Calculated properties

Q: What does a learned potential, which relaxed it where DFT didn't give for tetragonal MgVGe in P4/nmm?
A: The volume after relaxation with a machine-learning potential only is 16.79 A^3/atom, the MLIP formation energy of the MLIP-relaxed structure is -0.281 eV/atom and the energy above hull (E$_{hull}$) from relaxation with only a machine learning interatomic potential is 84 meV per atom.

Task: estimate the the learned potential PET-MAD, at its own relaxed structure and not DFT's result for tetragonal Th$_{2}$AsP$_{2}$ in P4/nmm.
Answer: volume after relaxation with a machine-learning potential only 24.12 A^3/atom, MLIP formation energy of the MLIP-relaxed structure -1.424 eV/atom and energy above hull (E$_{hull}$) from relaxation with only a machine learning interatomic potential 36 meV per atom